BaPt$_4$In intermetallic (F-43m), strontium-on-barium substitution, 1 of 4 replaced | PBEsol | lattice constant a 7.702 Å | mean distance from the doped site to its 16 nearest neighbours 3.194 Å | change in volume per atom -0.849 %